amorphous ternary oxide containing indium and gallium in a mole ratio of 1 to 1, In atom (neighbours O at 2.13, 2.17, 2.25 and 2.34 Å; nearest metal Ga at 3.32 Å; 3.38 Å from the defect) with the most spin in its sphere at an O vacancy holding one H (charge 0; as H on metal; the missing O was bonded to 1 In and 2 Ga; nearest metals In at 2.1 Å, Ga at 2.1 Å, Ga at 2.2 Å, Ga at 3.1 Å and In at 3.4 Å) / LAK on r²SCAN geometries (remark: not checked against measurements; a learned potential made the glass; the isotropic part lacks core polarization; this form is never the stable one in HSE06) / isotropic hyperfine constant A_iso of ¹¹⁵In 6119 MHz / ¹¹⁵In HFCC (smallest-magnitude principal component) 6024 MHz / principal value of A(¹¹⁵In) with the second-largest magnitude 6031 MHz / A_max(¹¹⁵In) (hyperfine principal value of largest magnitude) 6301 MHz
ζ-niobia, Se at the O position (Se_O), 8f site, 2-fold Nb coordination, ⟨d⟩ = 1.94 Å / r²SCAN with HSE06 band edges (remark: a charge may not be stable; the host's gap is unsure) / trap level Et − Ev (5+/4+) 2.35 eV / trap depth Ec − Et (5+/4+) 1.71 eV
HfZrO4 (Pc), C on O's site next to Ti on Hf's site, polar orthorhombic phase, Hf and Zr in alternate (001) planes, charge -1, spin 1/2, on the O site with 2 Hf and 1 Zr at a mean 2.11 Å, about C1 symmetry, nucleus: Zr with 6 O at 2.03 to 2.32 Å and 1 C at 2.27 Å, 2.27 Å from the atom with the most spin / PBEsol on HSE06 geometries (remark: not checked against measurements; this charge is never the stable one) / ⁹¹Zr quadrupole coupling constant CQ 17.3 MHz
Mo(NH2)(PF3)3_ads → Mo(PF3)3_ads + NH2_ads on Mo2N(001) (β phase, Mo/N surface termination) / RPBE//rev-vdW-DF2 (remark: this method puts whole depositions too far uphill) / ΔEr (each adsorbed species calculated separately) 0.36 eV
3C-SiC (F-43m), Cr on C's site, charge +2, 2 unpaired electrons, Cr relaxed off the site, like an interstitial beside a vacancy, no free-carrier scattering, 1e20 defects/cm³ / r²SCAN + T-matrix and Boltzmann transport (remark: this method missed its lab check on dopants that give free carriers; the defect's scattering is probably a little low; leaves out scattering by the defect's spin or reorientation; may not be converged in the phonon mesh; rough, as a distortion around the defect is nearly unstable; the force constants are rough) / lattice thermal conductivity at 300 K with a boundary scattering length of 20 nm 24.1 W/mK / lattice thermal conductivity at 300 K with a boundary scattering length of 100 nm 42.9 W/mK / lattice thermal conductivity at 300 K with a boundary scattering length of 1000 nm 60.6 W/mK
yttrium-doped tetragonal HfO2 (space group P42/nmc) with Y on 6.25% of its cation sites and compensating vacancies on 1.56% of its O sites, coherent with the (001) plane of the polar phase at 0% biaxial strain, in its own most stable orientation, one SQS supercell (Hf30Y2O63) / DFT-PBEsol (remark: the same calculation in r2SCAN+rVV10 missed its lab check; the tetragonal cell is distorted, and is tetragonal only on average) / energy difference from the polar Pca2_1 film, E − E_film(Pca2_1) 41.3 meV per formula unit
thermal ALD of TiN on N/Ti-terminated TiN(100) from Ti(CH3)2Cp2, then NH3, then H2, doses: 10 Pa for 2 s then 100 Pa for 10 s then 100 Pa for 10 s, with 5 s purges / a mean-field microkinetic model on r²SCAN+rVV10//rev-vdW-DF2 (worse than guessing on published processes) (remark: this model missed its lab check; the model lacks some of a nitride's states, so a lack of growth may be false; the model has no sink for the precursor's carbon, so any that stays limits growth; no sign that the precursor is stable) / upper edge of the ALD window within the scanned range of 50 to 400 °C 400 °C
wurtzite AlN (P63mc), Ge on Al's site next to a vacancy of N, net spin 1 μB at charge -1 and 0 μB at charge -2, in a metastable form at charge -2 / DFT-r2SCAN (remark: one charge is never the lowest (negative U); this method missed its lab check) / trap level Et − Ev (−/2−) 4.64 eV / trap depth Ec − Et (−/2−) 0.26 eV
amorphous mixed oxide of indium, gallium and zinc in the atomic proportions 3:2:1, O atom (neighbours Ga at 1.92 Å (which has 3 O), In at 2.13 Å (6 O), In at 2.16 Å (5 O); 3.0 Å from the defect) at an O vacancy (charge 0; the missing O was bonded to 3 In and 1 Ga; nearest metals Ga at 1.4 Å, In at 1.8 Å, In at 2.3 Å, In at 2.9 Å and Ga at 3.7 Å), convolved with a 1 eV broadening function, energies calibrated on the observed peak of ZnO / r²SCAN with a full core hole (remark: such values missed their lab check; a learned potential made the glass; the structure isn't a minimum in HSE06) / photon energy at which the O K-edge absorption cross section first reaches 0.25 Mb 531.57 eV / centroid energy of the O K-edge absorption spectrum between 528 and 548 eV 538.43 eV / photon energy of the 1st of 3 absorption maxima at the oxygen K edge 533.2 eV / O K-edge NEXAFS peak energy (2nd peak out of 3) 536.2 eV / energy position of peak 3 of 3 in the O K-edge absorption spectrum 538.5 eV
SiH3Cl(ads) on bare monoclinic-phase HfO2(-111), not dissociated, surface concentration 0.76E14 cm-2 / r²SCAN+rVV10 (remark: partly dissociated, with a bond stretched by over 18%; at best metastable, as a reacted form is lower in r2SCAN+rVV10) / shortest Cl(adsorbate)-Hf(surface) bond length 2.55 Å / shortest H(adsorbate)-Hf(surface) bond length 2.02 Å / shortest Si(adsorbate)-O(surface) bond length 1.71 Å / largest change in silicon-chlorine bond length on adsorption 0.537 Å / largest change in silicon-hydrogen bond length on adsorption 0.121 Å
α-cristobalite SiO2(101) with 4.9 single silanols per nm², band of the Mo-N stretch of NH bonded to Mo and N (one mode per cell) at the reacting site after the step O-MoCl4* + N2H4 → O-MoCl3(NHNH2)* + HCl (earlier: MoCl5 binds at O-H and loses Cl as HCl), 1.6 nm² cell / r²SCAN+rVV10 (remark: the product may have lower forms) / average length of the stretching bonds 1.973 Å / Cartesian interatomic force constant along the bond 9.3 eV/Å² / relative contribution of the named vibration to the band 59 %
reaction Al(CH3)2Cl* → Al(CH3)Cl* + CH3* on Al/Sc-terminated Al3Sc(111) precovered with 2.5 (MeCp) per nm², 2.03 nm² of surface per periodic cell / rev-vdW-DF2 (remark: this method missed its lab check on clean surfaces' barriers; the surface itself rearranges; the layer rearranges into a higher form than its reference, and a lower one may exist; may include a further rebuilding of the surface; any barrier to entering the layer is left out) / ETS relative to the gas-phase reactant -0.33 eV
Ru(Me-amd)2(CO)2 adsorbed on Ru(10-15) precovered with 5.9 Si per nm², 1.69 nm² cell, Me-amd: N,N'-dimethylacetamidinate / rev-vdW-DF2 (remark: an adsorbed state may be short-lived) / net charge of the adsorbed species by Bader analysis -0.89 e / work function shift upon adsorption -1.17 eV / highest harmonic wavenumber of the adsorbate 3059 1/cm
3C-elemental silver, substitutional vanadium dopant neighboring a single vacancy, in the most stable geometry along its diffusion pathway / RPBE / solute local moment 2.9 μ_B / ΔM_tot (defective minus pristine cell) 3.8 μ_B
molybdenum (Im-3m), Pt substituting for Mo at a ⟨100⟩ edge dislocation, b = ⟨100⟩, line direction ⟨011⟩, slip plane (011), defect spacing of 8.9 Å along the line / r²SCAN on PBEsol geometries (remark: this method missed its lab check in other metals) / defect–dislocation binding energy, positive for attraction 1.48 eV
the reaction CH3NC(CH2)N* → CH2CN* + CH3N* on Al-terminated NiAl(100) / rev-vdW-DF2 / transition-state C–N bond length for the bond being broken 2.07 Å / rigid-slab imaginary frequency at the first-order saddle point, given as a positive number 219 1/cm / q_Bader(ads) at the TS -2.44 e / zero-point energy contribution to the forward activation barrier -0.09 eV
amorphous mixed oxide of indium, gallium and zinc in the atomic proportions 5:1:6, O atom (bonded to 2 In and 2 Zn; 3.25 Å from the defect) at an O vacancy (charge +2; the missing O was bonded to 4 Zn; nearest metals Zn at 2.0 Å, Zn at 2.1 Å, Zn at 2.1 Å, Zn at 2.3 Å and Ga at 3.3 Å) / DFT-r2SCAN (remark: not checked against measurements; a learned potential made the glass; without the cell's charged background, about 0.2 eV higher per unit of positive charge; with the core hole its sign may differ) / initial-state O 1s core-level binding energy shift relative to the O average in the defect-free film 0.12 eV / initial-state O 1s core-level binding energy shift relative to the same atom in the defect-free structure -0.04 eV
palladium silicide (P-62m), Re interstitial migration / RPBE on r²SCAN geometries / m_Re at the TS 0.86 μ_B
the reaction Ni(dmap)2(g) + 2 SiH3N(CH3)2(g) → NiSi2(s) + Hdmap(g) + CH3N(CH3)CH2C(CH3)O(g) + 2 HN(CH3)2(g) + 2 H2(g), Hdmap: 1-dimethylamino-2-propanol, dmap: 1-dimethylamino-2-propoxide / ωB97M-V with measured sublimation enthalpies and rev-vdW-DF2's formation energy of the solid (remark: this method missed its lab check) / reaction enthalpy at 298 K -0.76 eV
NiCl2 + HI → NiClI + HCl (gas-phase protonolysis) / transition-state theory with Eckart tunneling on PW6B95-D3(BJ)//ωB97X-D3(BJ) (remark: the same calculation in ωB97M-V missed its lab check on rates; overstated, as the saddle lies below the reactants) / log₁₀ of the rate coefficient in cm³ molecule⁻¹ s⁻¹ at 100 °C in the high-pressure limit -9.6 / log₁₀ of the rate coefficient in cm³ molecule⁻¹ s⁻¹ at 200 °C in the high-pressure limit -9.6 / log₁₀ of the rate coefficient in cm³ molecule⁻¹ s⁻¹ at 300 °C in the high-pressure limit -9.7 / log₁₀ of the rate coefficient in cm³ molecule⁻¹ s⁻¹ at 400 °C in the high-pressure limit -9.9
the aqueous oxidation of the Si-H bond of Si(OSiH3)(SiH3)2-H (a cluster model of silicon's native oxide) by H2O2 with HF, 3 further explicit waters, etchant at 1 mol/L, its parts already together, multistep oxidation / ωB97M-V/C-PCM//B3LYP-D4 (remark: this method missed its lab check) / maximum Gibbs energy rise from the reactants or any minimum to a later transition state at 25 °C 122.5 kJ/mol / log10 of the reaction rate per bond in 1/s from the Eyring equation at 25 °C with the preassociated etchant complex at 1 M -8.7
perovskite BaZrO3 with 1 Zn for Zr and 2 Ta for Zr in 8 formula units, lowest arrangement found, stress-free, space group P4/m, pseudocubic axes a ≤ b ≤ c / DFT-PBEsol (remark: not checked against measurements) / lattice parameter a 4.132 Å / lattice constant b 4.149 Å / unit cell parameter c 4.149 Å / volume per formula unit 71.11 Å^3 / average cation–anion–cation bond angle between linked octahedra 175.5 °
HfSSe(S-Hf-Se)/ZrS2 in AbC AbC stacking, HfSSe on top and its atoms listed from the bottom, sites labeled bottom to top, uppercase for anions and lowercase for cations, strained to the same lattice parameter / optB86b-vdW (remark: not checked against measurements; sensitive to the choice of valence shells) / distance from the top atomic plane of the lower layer to the bottom atomic plane of the upper layer 2.939 Å
Cl diffusion along the coincidence interface of Cu(111) with Ta-terminated rock-salt TaN(111), 13:9 coincidence cell, rotation angle 13.9°, TaN strained by -2.3% and -2.3% / DFT-PBEsol (remark: the same calculation in r2SCAN missed its lab check; an idealized interface) / Arrhenius activation energy for diffusion along [-101], including any point-defect formation term 2.06 eV / Arrhenius activation energy for diffusion along [1-21], including any point-defect formation term 2.06 eV / minimum activation energy over directions, referenced to bulk diffusion 0.46 eV / activation energy in the easiest direction minus the bulk value, plus the segregation energy -0.52 eV